[r2SCAN] Zn₂SrO₃ in Immm: lattice thermal conductivity in its best direction at 300 K by the Boltzmann equation in r2SCAN = 5.01 W/(m K)
[r2SCAN+rVV10] chalcopyrite LiGaTe2 in I-42d: lattice thermal conductivity in its best direction at 300 K by the Boltzmann equation in r2SCAN = 7.19 W/(m K), rise in the lattice thermal conductivity in r2SCAN with dispersion forces at 300 K with one isotope of each element = 3.02 %
[r2SCAN+rVV10] Bi₂Te₂S in R3̄m: lattice thermal conductivity in its best direction at 300 K by the Boltzmann equation in r2SCAN = 2.87 W/(m K)
[r2SCAN] orthorhombic Sr2Si in Pnma: lattice thermal conductivity in its best direction at 300 K by the Boltzmann equation in r2SCAN = 1.66 W/(m K)